Relaxed structures from a DFT study of interstitial O near the interface of amorphous Al2O3 on amorphous In3GaZn2O8

They can include metastable forms and reference structures, such as a clean host or a free molecule. Learned potentials proposed many of the starting structures, and made any amorphous part.

A periodic cell (Al52Ga10In30O159Zn20, charge -1, net moment 1 μB), relaxed in r2SCAN:
271
Lattice="11 0 0 0 11 0 0 0 26.1985" pbc="T T T"
O 7.548 9.458 0.236
O 0.335 10.059 0.208
In 8.212 3.516 0.4
In 2.545 3.708 0.637
O 5.504 7.153 0.593
Zn 6.966 0.233 0.793
Zn 3.589 0.299 0.768
O 9.237 5.183 0.926
Ga 5.7 5.259 1.049
O 5.972 3.169 1.119
In 3.445 7.433 1.131
In 9.398 9.09 1.096
O 1.297 7.72 1.162
O 3.825 5.197 1.415
In 0.102 5.989 1.436
Zn 0.024 2.351 1.634
O 9.149 2.202 1.674
O 3.256 9.642 1.75
O 3.258 1.994 1.88
Zn 1.316 9.697 1.995
O 1.013 3.937 2.235
O 5.861 0.061 2.384
O 9.482 7.458 2.396
O 0.841 0.732 2.578
Zn 8.451 5.728 2.644
O 8.857 10.482 2.595
In 5.334 2.053 2.744
O 6.536 5.662 2.707
O 3.945 7.209 3.194
Zn 4.067 5.112 3.445
Ga 2.329 1.527 3.476
Zn 8.824 2.695 3.506
Ga 10.316 0.037 3.572
O 0.587 6.459 3.623
In 4.26 9.449 3.594
O 0.239 9.388 3.692
O 7.143 1.917 3.949
O 9.384 4.49 3.905
O 4.781 3.486 4.067
Ga 10.204 7.677 4.135
O 6.13 8.921 4.24
In 7.239 10.702 4.174
O 3.579 0.388 4.251
In 0.635 4.349 4.289
Zn 2.326 7.083 4.35
In 6.37 6.871 4.548
O 10.007 1.496 4.597
O 1.701 2.539 4.851
O 2.642 5.238 4.868
O 8.516 7.135 4.99
O 2.963 8.717 5.215
Zn 1.181 9.415 5.472
In 6.202 2.88 5.608
O 8.829 10.172 5.589
O 6.783 4.997 5.658
O 10.857 7.997 5.943
O 6.248 0.517 5.983
In 8.876 4.948 5.966
Zn 4.221 0.641 6.065
O 10.945 4.673 6.206
O 5.146 6.925 6.308
In 9.171 1.071 6.482
Zn 1.151 1.683 6.508
O 4.351 2.547 6.575
In 2.94 4.322 6.644
O 8.072 2.942 6.714
O 1.108 10.727 6.831
In 8.868 8.409 6.852
Zn 0.241 6.412 7.069
In 3.993 8.364 7.147
Zn 5.941 5.515 7.366
O 10.609 1.957 7.607
O 9.279 6.399 7.604
O 4.256 10.409 7.641
O 2.079 2.855 7.841
O 1.989 8.102 7.882
O 1.781 5.757 8.001
O 7.181 8.79 8.035
In 6.406 10.798 7.998
O 4.333 4.697 8.217
Ga 0.966 9.631 8.287
O 8.357 0.554 8.371
In 4.037 2.529 8.707
O 5.987 1.762 8.849
In 7.822 2.798 8.841
O 10.202 9.19 8.81
O 6.905 4.848 8.956
In 0.379 3.09 9.147
Zn 8.684 5.649 9.279
O 4.503 8.094 9.295
Zn 2.266 7.027 9.515
O 9.467 3.898 9.724
O 1.72 9.874 9.93
In 3.863 10.094 9.893
In 6.599 8.265 10.007
In 9.319 0.084 10.13
O 3.304 1.135 10.072
In 4.987 5.149 10.166
O 6.024 10.334 10.217
O 8.558 7.251 10.431
Ga 10.237 8.088 10.361
O 10.797 1.465 10.492
O 1.862 3.727 10.464
O 0.569 6.893 10.633
Zn 1.479 0.599 10.726
O 4.723 3.21 10.767
Zn 5.99 1.507 10.877
O 7.978 1.668 10.855
O 3.259 6.265 11.013
O 6.089 6.514 11.232
O 9.88 9.546 11.534
Ga 3.085 2.75 11.594
In 9.295 2.915 11.841
In 1.466 5.306 11.883
O 3.718 9.569 12.03
Zn 7.938 6.361 12.14
In 4.464 7.522 12.226
O 2.149 1.331 12.396
O 10.854 4.027 12.472
O 8.021 4.516 12.636
O 6.245 8.637 12.618
O 5.313 1.262 12.698
Zn 5.488 10.385 12.794
O 2.948 4.097 12.87
O 10.036 1.412 13.34
Ga 9.919 8.981 13.301
O 8.7 7.576 13.504
Ga 0.855 1.458 13.644
In 2.437 9.468 13.639
O 0.613 8.374 13.743
O 3.423 7.535 13.982
O 0.931 5.658 14.066
Ga 5.898 2.068 14.206
Al 10.965 4.224 14.197
O 5.704 3.916 14.261
Al 7.546 4.207 14.302
Zn 3.882 4.536 14.367
O 7.707 2.412 14.506
In 7.112 8.515 14.542
O 1.296 10.941 14.591
O 6.336 10.453 14.678
O 0.94 2.889 14.785
O 9.401 9.927 14.828
Al 0.749 7.098 14.966
O 9.471 4.475 15.137
In 9.158 1.078 15.232
O 7.293 5.699 15.371
O 3.066 9.39 15.714
Al 3.644 7.647 15.831
O 5.247 1.583 15.934
O 4.048 5.779 15.905
O 10.213 7.259 15.88
O 5.619 7.687 15.923
Al 8.963 5.995 15.995
O 1.93 6.912 16.231
Al 6.142 0.071 16.29
O 3.002 3.538 16.318
Al 9.755 8.965 16.31
Al 1.82 10.524 16.271
Al 5.768 5.859 16.388
Al 1.241 2.652 16.546
O 8.075 8.447 16.615
O 10.399 2.057 16.731
Al 2.372 5.209 16.692
O 7.828 0.389 16.798
O 2.072 1.14 16.881
O 0.278 9.728 16.942
Al 4.533 2.875 16.961
O 0.639 4.344 17.046
O 5.723 4.192 17.229
Al 9.773 3.614 17.348
O 5.488 9.856 17.39
Al 6.527 8.287 17.477
O 8.878 5.196 17.581
O 8.031 2.903 17.802
O 3.857 7.76 17.865
O 6.598 6.427 17.963
Al 7.25 4.466 18.118
O 2.581 10.261 18.223
Al 7.904 1.249 18.336
Al 4.08 9.413 18.342
O 4.198 2.043 18.459
O 2.535 5.325 18.451
Al 2.534 1.143 18.712
Al 0.82 9.639 18.677
O 1.422 2.596 18.778
Al 2.694 6.986 18.944
Al 1.08 4.4 19.067
O 6.456 0.634 19.16
O 10.188 3.521 19.162
O 1.309 8.021 19.165
O 6.804 8.575 19.237
O 10.131 9.121 19.277
O 9.306 0.911 19.367
O 0.019 5.788 19.443
O 0.772 0.235 19.547
Al 10.866 1.878 19.508
Al 7.182 6.844 19.688
O 7.47 4.764 19.87
Al 9.409 5.066 19.927
Al 10.636 7.467 19.911
Al 5.059 1.576 19.97
O 8.893 6.84 20.034
O 4.505 9.39 20.137
Al 6.351 10.025 20.281
Al 9.449 10.383 20.263
O 3.322 0.916 20.405
O 3.397 6.815 20.553
O 1.801 4.337 20.893
O 5.898 6.424 20.863
O 5.894 2.861 20.965
O 7.941 10.238 21.068
O 0.409 1.932 21.255
Al 6.109 4.666 21.31
Al 4.791 7.794 21.306
O 5.539 0.394 21.375
Al 0.924 0.22 21.46
O 2.045 9.846 21.534
Al 3.761 10.512 21.475
O 9.808 4.66 21.613
Al 2.907 5.52 21.635
O 0.114 7.461 21.627
O 10.382 10.431 21.737
O 6.134 8.811 21.964
Al 1.331 3.122 22.083
O 4.327 4.593 22.187
Al 6.485 1.695 22.302
Al 1.668 8.18 22.39
Al 0.071 5.778 22.517
O 3.585 8.295 22.593
O 8.146 2.302 22.678
Al 7.519 9.592 22.654
O 7.149 4.87 22.821
O 1.848 6.321 22.799
O 2.727 2.435 22.993
Al 8.793 4.119 22.966
O 0.594 4.062 23.333
O 3.947 10.932 23.283
O 0.988 0.445 23.417
Al 10.411 10.004 23.43
Al 4.11 3.419 23.5
O 8.939 8.907 23.465
O 6.981 0.09 23.552
O 5.554 2.404 23.672
O 9.761 5.896 23.752
Al 2.62 0.88 23.873
O 0.716 8.828 23.861
O 4.95 6.431 24.048
Al 6.499 5.765 24.229
Al 4.088 7.897 24.223
Al 8.541 1.538 24.257
Al 5.372 10.793 24.342
Al 9.189 7.385 24.421
O 9.806 0.326 24.564
O 9.313 3.355 24.588
O 7.493 7.121 24.836
O 5.333 9.092 24.816
Al 0.039 3.847 24.975
O 3.97 3.382 25.281
Al 0.508 0.594 25.364
O 2.766 8.028 25.358
O 2.324 0.602 25.545
O 7.429 1.778 25.628
Al 5.647 2.571 25.574
O 6.544 4.611 25.566
Al 0.976 8.405 25.631
O 5.149 0.756 25.816
O 10.219 7.779 25.784
Al 6.495 8.211 25.834
O 0.432 2.32 25.858
O 1.005 4.95 25.956

A periodic cell (Al52Ga10In30O159Zn20, charge +1, net moment 1 μB), relaxed in r2SCAN:
271
Lattice="11 0 0 0 11 0 0 0 26.1985" pbc="T T T"
O 7.534 9.469 0.244
O 0.322 10.094 0.225
In 8.248 3.49 0.347
O 5.555 7.14 0.64
Zn 3.585 0.252 0.74
In 2.547 3.659 0.671
Zn 6.875 0.219 0.806
Ga 5.724 5.229 0.961
O 5.928 3.158 1.148
O 9.124 5.162 1.101
In 3.467 7.415 1.123
In 9.396 9.203 1.087
O 1.33 7.786 1.176
O 3.839 5.197 1.332
In 10.906 6.227 1.275
Zn 0.012 2.21 1.617
O 9.149 2.223 1.691
O 3.321 1.925 1.821
O 3.283 9.603 1.751
Zn 1.331 9.74 2.011
O 5.844 0.08 2.444
O 9.415 7.519 2.36
O 1.286 3.417 2.513
O 8.845 10.535 2.622
O 0.844 0.652 2.686
In 5.227 2.088 2.804
O 6.434 5.583 2.751
Zn 8.383 5.734 2.793
O 3.953 7.11 3.222
Zn 4.384 5.192 3.294
Ga 2.24 1.756 3.406
Zn 8.809 2.695 3.496
O 0.55 6.343 3.475
In 4.234 9.581 3.591
O 0.202 9.313 3.672
Ga 10.292 10.976 3.683
O 7.052 2.037 3.903
O 9.409 4.459 4.079
Ga 10.197 7.625 4.071
In 7.251 10.685 4.127
O 3.599 0.559 4.219
O 4.432 3.566 4.204
In 0.558 4.333 4.31
Zn 2.333 6.994 4.257
O 6.062 8.964 4.272
O 9.966 1.507 4.616
In 6.317 6.934 4.573
O 8.48 7.06 4.87
O 1.725 2.591 5.01
O 2.924 8.721 5.143
Zn 1.133 9.363 5.416
O 2.081 5.494 5.489
O 8.938 10.112 5.508
In 6.246 2.869 5.623
O 6.645 4.97 5.603
O 10.876 7.834 5.87
Zn 4.322 0.537 6.012
O 6.449 0.517 5.987
In 8.707 5.014 6.038
In 3.089 3.868 6.249
O 5.102 6.924 6.283
In 9.036 1.039 6.443
O 10.719 4.243 6.474
Zn 1.183 1.506 6.568
O 4.511 2.381 6.626
O 8.035 2.959 6.751
O 0.98 10.616 6.831
Zn 0.951 6.525 6.868
In 8.928 8.351 6.851
In 3.941 8.346 7.099
Zn 5.793 5.469 7.337
O 10.546 2.144 7.417
O 0.355 4.852 7.611
O 8.947 6.374 7.558
O 4.311 10.368 7.568
O 2.135 2.66 7.799
O 1.927 7.887 7.854
O 7.173 8.783 7.922
In 6.451 10.777 8.021
O 4.112 4.69 8.102
Ga 0.934 9.491 8.264
O 8.412 0.573 8.39
In 4.012 2.529 8.741
O 10.191 9.05 8.733
O 5.961 1.699 8.925
In 7.761 2.784 8.871
O 6.761 4.794 8.923
In 0.408 3.175 9.11
O 4.421 8.074 9.22
Zn 8.605 5.574 9.253
O 9.396 3.839 9.756
Zn 2.326 7.538 9.823
In 6.594 8.151 9.845
O 1.838 9.672 9.857
In 3.999 10.093 9.912
O 3.363 1.051 10.062
O 10.931 1.288 10.073
In 4.827 5.194 10.076
In 9.268 0.11 10.232
O 6.135 10.2 10.184
Ga 10.176 8.034 10.33
O 1.898 3.774 10.411
O 8.524 7.193 10.393
Zn 1.552 0.498 10.616
O 0.576 6.921 10.607
O 4.662 3.246 10.756
Zn 5.947 1.598 10.938
O 7.956 1.664 10.903
O 3.235 6.336 11.056
O 6.031 6.525 11.13
O 9.88 9.52 11.493
Ga 3.03 2.788 11.612
In 9.16 3.017 11.895
In 1.451 5.341 11.853
O 3.759 9.533 12.024
Zn 7.857 6.444 12.146
O 2.071 1.339 12.293
In 4.519 7.479 12.318
O 10.847 4.003 12.392
O 7.905 4.581 12.595
O 5.301 1.227 12.706
O 6.265 8.566 12.713
Zn 5.532 10.343 12.834
O 2.918 4.125 12.873
O 10.003 1.384 13.237
Ga 9.932 8.986 13.29
O 8.722 7.587 13.49
Ga 0.816 1.448 13.585
In 2.466 9.472 13.648
O 0.631 8.399 13.726
O 0.893 5.687 13.994
O 3.407 7.53 14.014
Al 10.948 4.242 14.12
Ga 5.893 2.067 14.204
O 5.678 3.911 14.266
Al 7.517 4.247 14.286
O 7.713 2.434 14.422
Zn 3.852 4.522 14.397
In 7.149 8.51 14.604
O 1.329 10.974 14.566
O 0.908 2.895 14.715
O 6.363 10.465 14.684
O 9.417 9.939 14.816
Al 0.747 7.105 14.941
O 9.427 4.524 14.976
In 9.134 1.086 15.19
O 7.274 5.736 15.354
O 3.059 9.398 15.724
O 5.249 1.588 15.927
O 4.047 5.785 15.931
Al 8.976 5.975 15.939
O 10.204 7.269 15.853
Al 3.635 7.647 15.863
O 5.617 7.701 15.96
O 1.911 6.891 16.219
Al 6.141 0.077 16.296
O 2.997 3.541 16.276
Al 9.767 8.974 16.309
Al 1.815 10.544 16.267
Al 5.77 5.876 16.407
Al 1.21 2.659 16.469
O 8.08 8.493 16.634
O 10.372 2.079 16.673
Al 2.364 5.205 16.707
O 7.826 0.416 16.787
O 2.034 1.166 16.885
Al 4.538 2.892 16.945
O 0.283 9.738 16.939
O 0.635 4.317 17.052
O 5.738 4.199 17.228
Al 9.774 3.585 17.422
O 5.49 9.867 17.407
O 8.887 5.167 17.511
Al 6.537 8.297 17.499
O 8.035 2.898 17.844
O 3.84 7.769 17.873
O 6.626 6.428 17.979
Al 7.269 4.476 18.119
O 2.579 10.282 18.22
Al 7.911 1.24 18.343
Al 4.073 9.424 18.346
O 4.197 2.055 18.44
O 2.532 5.316 18.463
Al 2.534 1.161 18.706
Al 0.823 9.635 18.677
O 1.42 2.59 18.852
Al 2.697 6.978 18.958
Al 1.095 4.385 19.103
O 6.462 0.627 19.172
O 10.18 3.508 19.217
O 1.317 8.018 19.175
O 6.821 8.575 19.256
O 10.136 9.1 19.275
O 9.315 0.899 19.374
O 0.02 5.765 19.479
O 0.767 0.218 19.579
Al 10.874 1.868 19.562
Al 7.21 6.844 19.702
Al 5.06 1.576 19.943
O 7.498 4.766 19.881
Al 10.657 7.457 19.933
Al 9.425 5.054 20.018
O 8.913 6.83 20.092
O 4.518 9.391 20.145
Al 6.366 10.029 20.288
Al 9.461 10.364 20.26
O 3.351 0.908 20.389
O 3.412 6.802 20.558
O 5.892 2.876 20.94
O 1.805 4.339 20.932
O 5.917 6.426 20.875
O 7.955 10.226 21.082
O 0.403 1.918 21.306
Al 6.117 4.675 21.304
Al 4.801 7.796 21.295
O 5.56 0.402 21.396
Al 0.925 0.203 21.468
Al 3.776 10.517 21.472
O 0.16 7.441 21.645
O 2.067 9.85 21.568
O 9.822 4.633 21.707
Al 2.929 5.516 21.656
O 10.391 10.399 21.739
O 6.138 8.806 21.981
Al 1.349 3.108 22.112
O 4.348 4.585 22.208
Al 6.447 1.739 22.26
Al 1.698 8.166 22.406
Al 0.126 5.769 22.581
O 3.609 8.27 22.6
Al 7.548 9.54 22.648
O 8.129 2.217 22.71
O 7.177 4.824 22.816
O 1.898 6.32 22.841
O 2.754 2.386 22.978
Al 8.767 3.966 22.966
O 3.964 10.9 23.289
O 0.975 0.426 23.439
O 0.686 4.055 23.401
Al 10.431 9.978 23.424
Al 4.109 3.396 23.506
O 8.965 8.875 23.475
O 7.034 0.016 23.622
O 5.558 2.378 23.679
Al 2.628 0.843 23.869
O 9.941 5.946 23.877
O 0.733 8.82 23.887
O 4.989 6.4 24.105
Al 8.372 1.276 24.237
Al 6.544 5.735 24.218
Al 4.11 7.86 24.221
Al 5.379 10.743 24.342
Al 9.239 7.387 24.451
O 9.784 0.268 24.571
O 9.31 3.421 24.615
O 5.349 9.051 24.828
O 7.54 7.083 24.858
Al 0.025 3.857 24.999
Al 0.495 0.597 25.326
O 3.955 3.348 25.285
O 2.792 8.019 25.365
O 2.317 0.569 25.54
O 6.559 4.558 25.544
Al 5.628 2.546 25.593
Al 1.022 8.46 25.645
O 7.41 1.745 25.655
O 5.152 0.714 25.813
Al 6.523 8.181 25.837
O 0.423 2.301 25.865
O 10.242 7.788 25.858
O 0.908 4.871 26.172

A periodic cell (Al52Ga10In30O159Zn20, charge +2), relaxed in HSE06:
271
Lattice="11 0 0 0 11 0 0 0 26.1985" pbc="T T T"
O 0.902 4.812 -0.002
O 7.548 9.465 0.228
O 0.317 10.068 0.225
In 8.267 3.499 0.374
Zn 3.607 0.221 0.72
In 2.595 3.642 0.654
O 5.556 7.181 0.655
Zn 6.876 0.206 0.76
Ga 5.742 5.269 0.925
In 9.41 9.222 1.026
O 5.972 3.159 1.112
In 3.473 7.407 1.132
O 9.125 5.144 1.213
In 10.889 6.232 1.221
O 1.339 7.76 1.154
O 3.859 5.197 1.286
Zn 0.072 2.175 1.588
O 9.214 2.256 1.713
O 3.357 1.885 1.815
O 3.285 9.575 1.777
Zn 1.329 9.709 2.006
O 9.47 7.578 2.297
O 5.87 0.075 2.429
O 1.366 3.382 2.497
O 8.861 10.527 2.613
O 0.868 0.653 2.705
In 5.298 2.073 2.728
O 6.402 5.578 2.73
Zn 8.354 5.828 2.828
Zn 4.39 5.099 3.235
O 3.936 7.022 3.263
Ga 2.294 1.753 3.42
Zn 8.845 2.655 3.519
O 0.546 6.334 3.451
In 4.168 9.577 3.63
Ga 10.313 10.974 3.647
O 0.209 9.315 3.684
O 7.079 2.015 3.922
Ga 10.194 7.625 4.021
O 4.454 3.457 4.12
In 7.238 10.628 4.079
In 0.594 4.321 4.201
O 9.499 4.372 4.189
O 3.556 0.513 4.272
Zn 2.32 6.942 4.302
O 5.998 8.963 4.265
In 6.197 6.927 4.527
O 9.977 1.427 4.695
O 8.42 6.917 4.671
O 1.697 2.603 5.027
O 2.867 8.688 5.157
Zn 1.087 9.353 5.446
O 1.94 5.437 5.546
O 8.846 10.047 5.513
In 6.158 2.897 5.56
O 6.548 4.98 5.579
O 10.794 7.817 5.838
O 6.509 0.536 6.013
Zn 4.332 0.555 6.036
In 8.599 5.024 5.961
O 5.052 6.939 6.283
In 8.816 1.034 6.355
In 2.943 3.852 6.397
Zn 1.108 1.495 6.571
O 4.458 2.414 6.628
O 7.952 2.994 6.722
O 10.659 3.941 6.715
Zn 0.78 6.49 6.907
In 8.939 8.376 6.89
O 0.875 10.629 6.851
In 3.877 8.339 7.102
O 10.517 2.643 7.26
Zn 5.709 5.465 7.326
O 9.015 6.335 7.468
O 4.341 10.339 7.541
O 0.327 4.729 7.706
O 1.843 7.866 7.833
O 2.082 2.559 7.882
O 7.191 8.774 7.932
In 6.46 10.762 8.04
O 4.055 4.659 8.133
Ga 0.899 9.5 8.285
O 8.46 0.637 8.354
O 10.166 9.02 8.731
In 4.013 2.476 8.76
O 5.975 1.69 8.933
In 7.732 2.811 8.857
O 6.731 4.821 8.89
Zn 8.593 5.572 9.203
O 4.397 8.056 9.187
In 0.393 3.144 9.278
O 9.355 3.82 9.772
Zn 2.27 7.538 9.821
In 6.569 8.117 9.818
O 1.843 9.646 9.846
O 10.997 1.174 9.895
In 4.013 10.035 9.926
O 3.428 0.98 10.053
In 4.778 5.196 10.088
In 9.274 0.148 10.237
O 6.145 10.156 10.154
O 8.497 7.173 10.363
Ga 10.134 8.041 10.351
O 1.894 3.83 10.455
Zn 1.614 0.488 10.612
O 0.529 6.923 10.617
O 4.629 3.244 10.747
Zn 5.933 1.575 10.946
O 7.968 1.664 10.906
O 3.206 6.36 11.052
O 5.987 6.534 11.108
O 9.847 9.539 11.485
Ga 3.019 2.873 11.666
In 1.418 5.388 11.887
In 9.077 3.031 11.986
O 3.743 9.524 12.042
Zn 7.824 6.482 12.154
O 2.046 1.416 12.255
In 4.492 7.47 12.333
O 10.814 3.988 12.385
O 7.866 4.619 12.621
O 5.33 1.216 12.722
O 6.223 8.533 12.761
O 2.935 4.217 12.892
Zn 5.508 10.325 12.889
O 10.018 1.391 13.243
Ga 9.923 9.016 13.3
O 8.7 7.638 13.479
Ga 0.829 1.462 13.593
O 0.619 8.415 13.73
In 2.464 9.444 13.676
O 0.828 5.716 13.961
O 3.397 7.519 14.029
Al 10.931 4.245 14.116
Ga 5.915 2.059 14.219
O 5.683 3.896 14.298
Al 7.503 4.265 14.312
O 7.739 2.444 14.371
Zn 3.86 4.506 14.454
In 7.136 8.508 14.629
O 1.384 10.996 14.553
O 0.928 2.921 14.704
O 6.374 10.466 14.706
O 9.441 9.972 14.826
Al 0.732 7.114 14.943
O 9.417 4.532 14.977
In 9.14 1.103 15.196
O 7.276 5.748 15.375
O 3.057 9.391 15.732
O 10.192 7.283 15.849
O 5.277 1.596 15.939
Al 3.63 7.642 15.883
O 4.056 5.797 15.967
Al 8.98 5.979 15.951
O 5.622 7.706 15.98
O 1.903 6.873 16.205
Al 6.16 0.082 16.319
O 3.022 3.552 16.274
Al 9.772 8.993 16.311
Al 1.832 10.558 16.273
Al 5.776 5.891 16.438
Al 1.217 2.671 16.463
O 10.381 2.103 16.646
O 8.082 8.522 16.632
Al 2.371 5.207 16.731
O 7.841 0.445 16.785
O 2.041 1.183 16.883
O 0.298 9.746 16.932
Al 4.563 2.903 16.955
O 0.656 4.321 17.049
O 5.759 4.211 17.242
Al 9.794 3.593 17.429
O 5.501 9.871 17.419
O 8.909 5.175 17.519
Al 6.549 8.307 17.512
O 8.058 2.915 17.849
O 3.831 7.777 17.878
O 6.648 6.439 17.989
Al 7.291 4.49 18.126
O 2.591 10.3 18.21
Al 7.931 1.259 18.346
Al 4.078 9.431 18.347
O 4.214 2.069 18.444
O 2.537 5.324 18.479
Al 2.555 1.177 18.704
Al 0.836 9.644 18.671
O 1.437 2.597 18.858
Al 2.702 6.985 18.975
Al 1.104 4.389 19.119
O 6.48 0.645 19.163
O 10.209 3.518 19.213
O 1.331 8.033 19.183
O 6.828 8.579 19.264
O 10.151 9.107 19.262
O 9.339 0.913 19.364
O 0.037 5.778 19.476
O 0.779 0.22 19.579
Al 10.897 1.876 19.569
Al 7.227 6.852 19.712
Al 5.084 1.591 19.947
O 7.516 4.786 19.884
Al 10.67 7.467 19.93
Al 9.443 5.066 20.008
O 8.932 6.839 20.088
O 4.53 9.404 20.142
Al 9.486 10.377 20.244
Al 6.381 10.046 20.282
O 3.375 0.92 20.381
O 3.428 6.808 20.567
O 5.914 2.897 20.945
O 1.816 4.351 20.95
O 5.936 6.44 20.889
O 7.977 10.238 21.06
O 0.431 1.918 21.306
Al 6.147 4.689 21.314
Al 4.818 7.811 21.293
O 5.592 0.428 21.388
Al 0.944 0.203 21.46
Al 3.798 10.535 21.456
O 0.172 7.45 21.643
O 2.094 9.86 21.57
O 9.862 4.624 21.678
Al 2.944 5.526 21.671
O 10.409 10.403 21.726
O 6.147 8.839 21.975
Al 1.358 3.115 22.119
O 4.363 4.598 22.229
Al 6.498 1.766 22.257
Al 1.715 8.17 22.397
Al 0.129 5.767 22.548
O 3.619 8.258 22.601
Al 7.566 9.568 22.628
O 8.162 2.281 22.736
O 7.198 4.856 22.824
O 1.892 6.322 22.844
O 2.758 2.393 22.996
Al 8.831 4.077 23.018
O 3.989 10.914 23.264
O 0.989 0.428 23.428
O 0.679 4.056 23.409
Al 10.44 9.975 23.404
Al 4.132 3.386 23.499
O 8.974 8.882 23.453
O 7.068 0.045 23.602
O 5.582 2.376 23.676
O 9.837 5.909 23.782
Al 2.644 0.829 23.853
O 0.748 8.828 23.878
O 5.002 6.422 24.147
Al 8.415 1.318 24.23
Al 6.554 5.757 24.215
Al 4.122 7.88 24.224
Al 5.41 10.764 24.302
Al 9.234 7.383 24.403
O 9.804 0.264 24.561
O 9.345 3.423 24.664
O 5.362 9.078 24.812
O 7.548 7.104 24.855
Al 0.071 3.783 25.011
Al 0.524 0.551 25.296
O 3.985 3.331 25.281
O 2.812 8.024 25.374
O 2.339 0.485 25.514
Al 5.662 2.533 25.573
O 6.604 4.599 25.554
Al 1.042 8.443 25.625
O 7.446 1.754 25.657
O 5.18 0.708 25.796
O 10.267 7.748 25.8
Al 6.52 8.194 25.817
O 0.487 2.244 25.854
